Simulation summary

Q: What does DFT-PBEsol give for gallium nitride (GaN) (No. 186) (wurtzite structure, in compression along [2-1-10], other stresses relaxed) (remark: not checked against measurements; in r2SCAN an instability sets in before the peak)?
A: The ideal compressive strength σ_c (first local maximum in true stress) is 139.3 GPa and the compressive engineering strain at peak stress is 26 %.

Task: estimate the DFT-PBEsol result for silica (SiO2) (No. 152) (α-quartz structure, in compression along [2-1-10], other stresses relaxed) (remark: not checked against measurements).
Answer: ideal compressive strength σ_c (first local maximum in true stress) 11.2 GPa and compressive engineering strain at peak stress 17.1 %